clean Ru(0001), reaction Ta(NMe2)5 → C10H29N5Ta* + H* (by C-H scission; Ta(NMe2)5 = pentakis(dimethylamido)tantalum) at a full inhibitor layer of bis(dimethylamino)dimethylsilane (bound by SiMe2(NMe2)2 → SiC6H17N2* + ½ H2; 1.9 per nm²), supercell area 1.57 nm², p<sub>gas</sub> = 10 Pa; transition-state theory on r²SCAN+rVV10 (remark: not checked against measurements; a product has no bond to the surface, and might desorb; an unconfirmed saddle; assumes that the H is carried off; the inhibitors move aside, over an unknown barrier; with estimated vibrations); log10 of the net rate per site in s⁻¹ at 150 °C, for this reaction in the absence of competing ones -17.4; log10 of the net rate per site in s⁻¹ at 250 °C, for this reaction in the absence of competing ones -15.3; log10 of the net rate per site in s⁻¹ at 350 °C, for this reaction in the absence of competing ones -13.8
gaseous CrCp2, name: bis(cyclopentadienyl)chromium; ωB97M-V//ωB97X-D3(BJ); Cr 3d AO contribution to the ionized MO (vertical ionization) 82 %; C 2p AO contribution to the ionized MO (vertical ionization) 17 %; r<sub>rms</sub> of the orbital vacated on vertical ionisation 1.4 angstrom
S substituting for Cu at the (112)[1-10] symmetric tilt grain boundary in θ-CuAl2, one solute atom per 0.83 nm²; DFT-r2SCAN (remark: not checked against measurements; the fracture surfaces are metastable); Rice-Wang change in work of separation per solute atom, solute at its most stable site on either fracture surface (negative if embrittling) -2.70 eV; change in the Griffith work of interfacial separation due to the solute (most stable site on either fracture surface) -0.52 J/m2; fracture-surface segregation energy, lowest over the sites of both surfaces, relative to substitutional solute in bulk CuAl<sub>2</sub> (negative = attractive) -3.69 eV
silicon (Si) in No. 227, ordered alloy with germanium at a site fraction x = 1/16 on the silicon sublattice, F-43m Si<sub>15</sub>Ge cell, zero net charge, (111)[11-2] shear deformation with all other strains free to relax; RPBE (remark: not checked against measurements; earlier instabilities weren't tested); ideal shear strength τ<sub>max</sub> (first peak of true stress vs. strain) 7.62 GPa; critical engineering shear strain at the stress peak 31.5 %; change in ideal shear strength relative to the pure host -2.3 %